- cubic CuO2 in Fd-3m: r2SCAN density of states N(E) averaged over approximately E_F ± 0.4 eV 0.636 states/eV per atom, spin polarization ratio near the Fermi energy 72.30 %, largest atomic spin magnetic moment 0.346 Bohr magnetons
- beta-Ag2Te in P21/c, +4.5% shear strain between [010] and [100]: r2SCAN+D3(BJ) (remark: doubtful) density of states N(E) averaged over approximately E_F ± 0.4 eV 0.041 states/eV per atom
- simple cubic Sb: r2SCAN (remark: doubtful) density of states N(E) averaged over approximately E_F ± 0.4 eV 0.461 states/eV per atom
- monoclinic NbO8Ti2W in Cm, under biaxial strain of +1% in the (001) plane: PBEsol density of states N(E) averaged over approximately E_F ± 0.4 eV 0.245 states/eV per atom, strain energy 2.948 meV/atom, average in-plane stress (σ_xx + σ_yy)/2 (tensile > 0) 3.923 GPa
- trigonal MoN2Ti in P3m1, under biaxial strain of -1.5% in the (10-10) plane: WC density of states N(E) averaged over approximately E_F ± 0.4 eV 0.400 states/eV per atom
- monoclinic C6Hf2NbTi3 in C2/m: WC density of states N(E) averaged over approximately E_F ± 0.4 eV 0.215 states/eV per atom
- monoclinic ordered W0.125Mo0.875N in Cm, biaxially strained by +3% in the (010) plane, cell otherwise fixed: PBE density of states N(E) averaged over approximately E_F ± 0.4 eV 0.448 states/eV per atom, strain energy 44.23 meV/atom, average in-plane stress (σ_xx + σ_yy)/2 (tensile > 0) 21.73 GPa
- rhombohedral AlCu in R-3m: PBE density of states N(E) averaged over approximately E_F ± 0.4 eV 0.328 states/eV per atom